- monoclinic hafnia, C–Nb complex (C_O–Nb_Hf): DFT-HSE06 (remark: C_O–Nb_Hf(+7) may not be converged) net spin moment (charge +7) 0 μB